Calculated properties

formula, symmetry, theory, remark, energy of mixing from HfN and VN in the Fm-3m structure [meV/atom]
Hf3VN4, Pm-3m, RPA@PBEsol, not the ground state; doubtful: it includes the strain energy of another functional's geometry, -2.470
HfVN2, P4/mmm, HSE06, doubtful: it includes the strain energy of another functional's geometry, 76.57